| Formula | Space group | Theory | Volume [Å³/atom] |
|---|---|---|---|
| In4BNSb4 | R3m | PBEsol | 26.8 |
| RbK2FeF6 | P2_1/c | PBE+U | 18.3 |
| ordered AlAs0.5Sb0.5 | R3m | SevenNet-l3i5 (machine-learned potential) | 26.9 |
| Ti2N2O | P-3m1 | HSE06 | 9.8 |